DFT results

At the WC level, a bismuth dopant on an aluminum site (next to 6 Al and 8 Ru) in Al3Ru2 (I4/mmm, no. 139) (1 in 15) (remark: doubtful: it includes the strain energy of another functional's geometry) shows a ΔE_sub of 2.72 eV. According to DFT-r2SCAN, the point defect Au_Fe (next to 8 Fe) in gupeiite (Fe3Si) (1 in 24) has a near-Fermi-level density of states (DOS, window half-width ≈ 0.4 eV) of 0.738 states/eV per atom, an electron spin polarization in an energy window around E_F of -45.01 %, a M_tot per cell of 51.12 μB and a highest spin moment of any atom of 2.696 μB. At the B3LYP level, MnB2GeO6 (R-3) shows a theoretical widest DOS gap near the Fermi level E_F of 4.963 eV, a theoretical highest occupied to lowest unoccupied eigenvalue gap of 4.963 eV and a highest spin moment of any atom of 4.511 μB. According to DFT-PBEsol, the AlHg2KS4(001) surface (I222) (12.7 Å film) has a surface energy per unit area of 0.16 J m⁻². According to DFT-r2SCAN, the neutral point defect v_Ge (next to 4 Sn) in SnGe (P-4m2) (32-atom cell) has a mean outward relaxation of the nearest neighbours around the defect of -0.533 Å and a maximum displacement of a host atom from its unrelaxed position of 0.556 Å. At the DFT-HSE06 level, MnPtSe3S (Pm) shows a total magnetic moment per atom of 0.50 Bohr magnetons per atom. According to r2SCAN+D3(BJ), the neutral point defect v_S (site 1 of 3) in a sheet of Pt2S3Se (36-atom cell) (remark: doubtful) has a conduction band minimum below the vacuum level of 5.00 eV. According to rev-vdW-DF2, a nanosheet of NbSe2Cl2 (P-1) (1 layer) has a conduction band minimum below the vacuum level of 4.39 eV. According to DFT-HSE06, the (010) surface of Ga3Al2P5 (Imm2) (9.6 Å film) has an average nearest-neighbor distance of 2.343 Å, a distance between the top and bottom atomic planes of the slab of 8.088 Å and a shortest nearest-neighbor distance of 2.320 Å. At the EAM (force field) level, the Ni7Ta6(10-11) surface (R-3m) (4.1 Å film) shows a surface energy per unit area of 2.35 J m⁻². At the DFT-HSE06 level, double perovskite TaYSr2O6 shows a shortest nearest-neighbor distance of 1.990 Å. At the DFT (LDA) level, the point defect N_Te in rock salt GaTe (1 in 16) shows a near-Fermi-level density of states (DOS, window half-width ≈ 0.4 eV) of 0.387 states/eV per atom.